DFT results

## Sr2GeO4 in P2_1/c
r2SCAN results
volume: 14.9 Å³/atom

## NbGe3 in P2_1/c
r2SCAN results
density: 6.80 g/cm³
energy above competing phases: 89 meV/atom
cohesive energy: 4.68 eV/atom
states at Fermi level: 0.18 per eV per atom